Computed values

1. calcium zinc vanadium oxide (CaZn₃V₄O₁₂) [P1̄]: r2SCAN+U elastic constant C11 345 GPa, elastic constant C12 163 GPa, elastic constant C13 150 GPa, elastic constant C22 354 GPa, elastic constant C23 139 GPa, elastic constant C33 360 GPa
2. Y-Co-Al-Sn compound Y₂Co₂AlSn₃ [Cm]: DFT-r2SCAN Im ε_inter at ħω = 3 eV 13, Im ε_inter at ħω = 5 eV 12
3. Sc2Ni9In [R-3m]: DFT-r2SCAN mean net atomic charge of Sc from Bader analysis 1.55 e, mean net atomic charge of Ni from Bader analysis -0.41 e, mean net atomic charge of In from Bader analysis 0.61 e
4. Cu2Au4Ga [I4/mmm]: DFT-r2SCAN mean net atomic charge of Cu from Bader analysis 0.37 e, mean net atomic charge of Au from Bader analysis -0.37 e, mean net atomic charge of Ga from Bader analysis 0.75 e
5. Ba2PdAsH [P21/m]: r2SCAN+rVV10 H quadrupolar coupling magnitude 0.053 MHz, highest nuclear quadrupole resonance frequency of hydrogen 0.041 MHz
6. magnesium zirconium nitride (MgZr₃N) [Pmmm]: DFT-r2SCAN ρλ along the worst axis 34.1 ×10⁻¹⁶ Ω m²
7. Zr-Ti-Al compound Zr₂TiAl₃ [P6₃/mmc]: r2SCAN+SOC MAE/V 0.059 MJ/m³, E_MCA 0.041 meV per magnetic atom, spin magnetization 0.09 T
8. La3Ru2Cu2Ge4 [Immm]: DFT-r2SCAN ρλ along the worst axis 29.6 ×10⁻¹⁶ Ω m²
9. Ag₂AuSiTe₄ [I4̄2m]: r2SCAN+rVV10 ρλ along the worst axis 32.4 ×10⁻¹⁶ Ω m²
10. D0c Pt₃Al: DFT-r2SCAN Bader volume averaged over Pt sites 18.1 Å3, Bader volume averaged over Al sites 4.8 Å3
11. Zr₂CrIr₂CuAl₂ [P4̄m2]: DFT-r2SCAN Cr quadrupolar coupling magnitude 2.52 MHz, highest nuclear quadrupole resonance frequency of chromium 1.26 MHz, copper electric field gradient (V_zz) 0.72 ×10²¹ V/m², η_Q(Cu) 0.00, Cu quadrupolar coupling magnitude 3.85 MHz, highest nuclear quadrupole resonance frequency of copper 1.92 MHz
12. K3Sc2PuS6 [C2/m]: DFT-r2SCAN hole eff. mass (a direction) 25 m0
13. magnesium plutonium zirconium nitride (Mg₃PuZr₂N₆) [C2/m]: r2SCAN shifted to the HSE06 gap zero-frequency electronic refractive index 2.85, optical permittivity ε_opt 8.11, refractive index at a wavelength of 589 nm 3.30, long-wavelength birefringence 0.520, birefringence value (Δn) at λ = 589 nm 0.925, direct absorption onset at α = 1 μm⁻¹ 1.81 eV
14. strontium calcium lanthanum selenide (Sr₂CaLaSe₄) [P2/m]: r2SCAN+rVV10 ω_p 3.12 eV, Fermi-surface rms average of v_F 6.36 ×10⁵ m/s, resistivity–mean free path product (ρλ) 32.2 ×10⁻¹⁶ Ω m², lowest plasma frequency ω_p 2.90 eV, max. plasma freq. 3.29 eV, resistivity–mean free path product along the best axis 29.7 ×10⁻¹⁶ Ω m²
15. lanthanum bismuth manganese oxide (La₃BiMn₈O₂₀) [Pm]: r2SCAN+U per-atom electron population of the occupied Bi(6p) states 1.2, centre of gravity of the occupied Bi 6p states with respect to the top of the valence band -3.92 eV, per-atom electron population of the occupied Mn(3d) states 4.8, centre of gravity of the occupied Mn 3d states with respect to the top of the valence band -3.59 eV, per-atom electron population of the occupied O(2p) states 4.9, centre of gravity of the occupied O 2p states with respect to the top of the valence band -2.81 eV
16. potassium bismuth fluoride (K₂BiF₈) [C2/m]: DFT-HSE06 calculated smallest direct band-gap energy E_g,dir 3.84 eV, calculated band-gap energy (incl. SOC) 3.84 eV
17. zirconium molybdenum germanide (Zr₂MoGe₆) [C222]: DFT-r2SCAN optical dielectric constant (real part, 633 nm) 13, imaginary part of the dielectric function at 633 nm 29
18. K3Cd2Cl2F5 [I4/mmm]: r2SCAN+SOC magnitude of the valence-band spin splitting 0.00 meV, spin-splitting parameter α of the valence band 0.00 eV Å, spin splitting of the conduction band 0.00 meV, conduction-band spin-splitting constant α 0.00 eV Å
19. Tl3SbBr6 [P21/c]: r2SCAN+rVV10 antimony electric field gradient (V_zz) -0.70 ×10²¹ V/m², η_Q(Sb) 0.52, Sb quadrupolar coupling magnitude 9.16 MHz, highest nuclear quadrupole resonance frequency of antimony 2.62 MHz
20. Ba-Mg-Al compound BaMg₇Al₅ [Imm2]: DFT-r2SCAN optical dielectric constant (real part, 633 nm) -23, imaginary part of the dielectric function at 633 nm 23
21. HfTi₂Ni₂Pd₂As₄ [Pm]: DFT-r2SCAN ω_p 0.90 eV, Fermi-surface rms average of v_F 1.98 ×10⁵ m/s, resistivity–mean free path product (ρλ) 132 ×10⁻¹⁶ Ω m², lowest plasma frequency ω_p 0.59 eV, max. plasma freq. 1.13 eV, resistivity–mean free path product along the best axis 87.5 ×10⁻¹⁶ Ω m²
22. Sr₈P₅Cl [I4̄]: r2SCAN+rVV10 density of states effective mass for electrons 0.74 m0, effective conduction band density of states (300 K) 1.6e+19 cm⁻³, energy offset of the second conduction band from the first 0.15 eV, m_h* 1.0 m0, hole DOS effective mass 1.7 m0, N_V (300 K) 5.4e+19 cm⁻³
23. Nb-Au-In compound Nb₆AuIn [Pm3̄]: DFT-r2SCAN ω_p 3.53 eV, Fermi-surface rms average of v_F 2.44 ×10⁵ m/s, resistivity–mean free path product (ρλ) 10.8 ×10⁻¹⁶ Ω m²
24. Lu-Fe-Al compound LuFe₄Al₈ [I4/mmm]: DFT-r2SCAN electronic DOS at the Fermi energy 0.45 per eV per atom
25. Y4Se3S [Pm-3m]: DFT-r2SCAN Im ε_inter at ħω = 3 eV 1.1, Im ε_inter at ħω = 5 eV 4.8
26. C10H12O4S [P21]: r2SCAN+rVV10 shifted to the HSE06 gap direct absorption onset at α = 1 μm⁻¹ 5.27 eV, calculated offset of the absorption onset above the band gap 0.03 eV, direct absorption onset at α = 10 μm⁻¹ 5.27 eV, absorption coefficient at 589 nm from direct transitions 0.00 per μm, η_max of an ideal 0.5 μm thick solar cell (direct transitions only) 0.0 %
27. La3Zn2In [P4/mmm]: DFT-r2SCAN ρλ along the worst axis 19.5 ×10⁻¹⁶ Ω m², current spin polarisation P -2 %
28. LiBa2Si3 [Fddd]: DFT-r2SCAN energy above hull (E_hull) 0.0 meV per atom, cohesive energy E_c 3.80 eV atom⁻¹, density ρ 3.74 g cm⁻³
29. Hf-Au compound Hf₂Au [I4/mmm]: DFT-r2SCAN unscreened Drude ħω_p 3.80 eV, lowest bare plasma energy over all polarisations 3.21 eV, lowest bulk plasmon energy 13.66 eV, opaque-surface solar absorptance α_sol 45 %, visible light transmittance of a 10 nm film 23 %, energy width ΔE of the hyperbolic window 0.00 eV
30. Mg-Ag-Al compound Mg₅Ag₄Al₄ [I4/m]: DFT-r2SCAN ρλ along the worst axis 16.5 ×10⁻¹⁶ Ω m²
31. Sn₆SeS₅ [C2/m]: r2SCAN+rVV10 Im ε_inter at ħω = 3 eV 23, Im ε_inter at ħω = 5 eV 6.1
32. Mn-Ir-Pt compound Mn₂IrPt₉ [P4/mmm]: DFT-r2SCAN elastic constant C11 341 GPa, elastic constant C12 203 GPa, elastic constant C13 194 GPa, elastic constant C33 334 GPa, elastic constant C44 108 GPa, elastic constant C66 110 GPa